| Compound | System | Method | Remark | log10 of the rate constant of the forward reaction in s⁻¹ at 200 °C | log10 of the rate constant of the forward reaction in s⁻¹ at 300 °C | log10 of the rate constant of the forward reaction in s⁻¹ at 400 °C |
|---|---|---|---|---|---|---|
| the reaction Ni(CH2CHCH2)(Cp)* → Ni(cyclo[CCHCHCHCH])(CH2CHCH2)* + H* on Ni/Si-terminated NiSi(111) precovered with 7.8 Ni per nm² | 1.16 nm² cell | harmonic transition-state theory on optB88-vdW//rev-vdW-DF2 | the same calculation in rev-vdW-DF2 missed its lab check on clean surfaces' barriers; an adsorbed state may be short-lived; may be too fast, as any rise to the separated fragments isn't counted | 5.3 | 6.6 | 7.6 |